Computed values

r²SCAN predicts that Sc$_7$ZrAs$_8$ (space group No. 225) has a shear modulus of 65 GPa and a Young's modulus of 159 GPa.
r²SCAN predicts that Ca$_5$Mg$_4$(AsO$_4$)$_6$ (space group No. 98) has a formation energy of -2.4 eV per atom.
r2SCAN+D4 gives Li$_3$RhH(C$_6$H$_3$O$_3$N)(C$_6$H$_4$O$_3$N)$_3$·4H$_2$O (space group No. 1) a computed least direct gap of 2.31 eV.
r²SCAN gives Ho$_2$ScHfRe$_6$Os$_2$ (space group No. 156) a formation energy of -0.4 eV per atom.
r2SCAN+rVV10 predicts that AgAu$_3$Bi$_2$ (space group No. 166) has a bulk modulus of 109 GPa.
r²SCAN gives LiBaYTe$_3$ (space group No. 63) a volume of 33 Å³ per atom.
r²SCAN gives Lu2Re3Al (space group P63/mmc) a magnetic moment of 0.0 μB per atom.
r²SCAN predicts that SrIr4Sn6 (space group I-42m) has a density of 10.84 g/cm³, an energy above competing phases of -42 meV/atom, a cohesive energy of 4.98 eV/atom and a states at Fermi level of 0.19 per eV per atom.
HSE06+D3 predicts that delta-BIBO has a magnetic moment of 0.0 μB per atom.
r²SCAN gives Ca$_4$YSb$_3$ (space group No. 162) a bulk modulus of 43 GPa.
r²SCAN predicts that the (102) surface of FeB-type MnB (space group Pnma) has a work function of 4.6 eV.
evGW0 predicts that Ta3Ir4Al2Sb3 (space group P-43m) has a computed band gap of 0.9 eV.
r²SCAN gives caesium tellurite (space group No. 150) a shear modulus of 8 GPa and a Young's modulus of 21 GPa.
r²SCAN gives LuGe (space group P-62m) a density of 8.81 g/cm³, an energy above competing phases of 28 meV/atom, a cohesive energy of 4.95 eV/atom and a states at Fermi level of 0.24 per eV per atom.
r2SCAN+rVV10 gives Ba$_5$Hf$_4$TaN$_{10}$ (space group No. 85) a shear modulus of 44 GPa and a Young's modulus of 117 GPa.
r2SCAN+U gives molybdic anhydride (space group No. 176) a bulk modulus of 42 GPa.